tetragonal Ag2HgGeTe4 (No. 82) was studied in r²SCAN+rVV10, where its K0 equals 46 GPa.

orthorhombic Cs2CdZnSc2Se3S3 (No. 38) was studied in DFT-r2SCAN, where its V/N equals 27.6 Å³/atom.

Within DFT-HSE06, tetragonal Hg2SnSiP4 (No. 82) is found to have a computed bandgap energy of 1.17 eV.

GeNb6O16 (C2/c) was studied in DFT-r2SCAN, where its V/N equals 12.3 Å³/atom.

Within DFT-r2SCAN, the (010) surface of ScNiB3 (Cmcm) (remark: on (010), S next to B and Ni, H to B) is found to have a dissociative chemisorption energy of H2S with fragments on neighbouring sites at the r²SCAN level of -2.08 eV.

tetragonal Li2CaSiS4 (No. 121) was studied in G0W0 from r²SCAN, where its computed Eg^QP (G₀W₀) equals 4.71 eV.

orthorhombic CsCdHfPSe2 (No. 63) was studied in r²SCAN+rVV10, where its K0 equals 36 GPa.

trigonal Mn6Sc2O9 (No. 162) was studied in DFT-HSE06, where its computed bandgap energy equals 3.70 eV.

monoclinic Bi4Si3O11(O2) (No. 5) was studied in DFT-HSE06, where its net magnetization equals 0.00 μB per atom.

trigonal KBa2Ta2VO9 (No. 164) was studied in DFT-r2SCAN, where its ρ_calc equals 7.36 g/cm3, its E_hull (compound itself excluded from the hull) equals 2 meV atom⁻¹ and its cohesive energy equals 6.50 eV/atom.

Within r²SCAN+rVV10, tetragonal Ba5As3O (No. 140) is found to have a ρ_calc of 5.31 g/cm3, an E_hull (compound itself excluded from the hull) of 40 meV atom⁻¹ and a cohesive energy of 4.24 eV/atom.

monoclinic GeSi4C5 (No. 4) was studied in r²SCAN+rVV10, where its K0 equals 223 GPa.

Within DFT-HSE06, rhombohedral Li4TaNb3O12 (No. 146) is found to have a ρ_calc of 5.36 g/cm3 and an E_hull (compound itself excluded from the hull) of 2 meV atom⁻¹.

Within DFT-PBEsol, orthorhombic Rh2Au2Hg2Cd3 (No. 65) is found to have a shear elastic modulus of 25 GPa and a Young's modulus (Y) of 71 GPa.

The (221) facet of L12-ordered Cu3Ag was studied in DFT-r2SCAN, where its electron work function equals 4.46 eV.

monoclinic Ca2RuNbO6 (No. 14) was studied in DFT-r2SCAN, where its formation energy per atom equals -2.68 eV/atom.

rhombohedral TlCaSn2(SO4)6 (No. 146) was studied in r²SCANh, where its V/N equals 14.4 Å³/atom.

Within DFT-HSE06, quadruple perovskite BiMn7O12 (No. 12) is found to have a computed bandgap energy of 1.10 eV.

rhombohedral Be3B2O3N2 (No. 160) was studied in DFT-r2SCAN, where its ρ_calc equals 3.23 g/cm3 and its E_hull (compound itself excluded from the hull) equals 106 meV atom⁻¹.

hexagonal HfTe (No. 187) was studied in DFT-r2SCAN, where its net magnetization equals 0.00 μB per atom.

Within DFT-r2SCAN, the (101) surface of HfZr2S (P42/n) is found to have an E_surf of 1.60 J/m2.

Within r²SCAN+U, orthorhombic CuMg24Zn4V3O32 (No. 71) is found to have a computed bandgap energy of 0.15 eV.

Within DFT-r2SCAN, Sc2Ti6C7 (C2/m) is found to have a K0 of 194 GPa.

The (001) facet of orthorhombic Zr5AgIn2 (No. 65) was studied in DFT-r2SCAN, where its E_surf equals 1.55 J/m2.

cubic BaSrPdTiO6 (No. 216) was studied in DFT-r2SCAN, where its shear elastic modulus equals 102 GPa and its Young's modulus (Y) equals 256 GPa.

monoclinic PbO2 (No. 10) was studied in DFT-r2SCAN, where its shear elastic modulus equals 29 GPa and its Young's modulus (Y) equals 74 GPa.

monoclinic SrCaB10C4N4H6 (No. 8) was studied in DFT-r2SCAN, where its K0 equals 108 GPa.

Within DFT-r2SCAN, an interstitial H atom in monoclinic Pt3InSn5 (No. 12) is found to have an Eb of one added H atom of -1.04 eV, a partial atomic volume of a single added H atom of 8.8 Å3 and a net cell magnetic moment change ΔM for one added H atom of 0.00 μB.

hexagonal Ba2PtSe (No. 194) was studied in r²SCAN+rVV10, where its V/N equals 34.0 Å³/atom.

Within DFT-r2SCAN, orthorhombic Ni5Ga2C (No. 65) (remark: the magnetic order is undecided) is found to have a net magnetization of 0.01 μB per atom.

Within DFT-r2SCAN, Y17MnGa5HfO36 (Cm) (remark: the magnetic order is undecided) is found to have a net magnetization of 0.08 μB per atom.

The (01-1) facet of triclinic La5Th3Ge6 (No. 1) was studied in DFT-r2SCAN, where its E_surf equals 1.07 J/m2.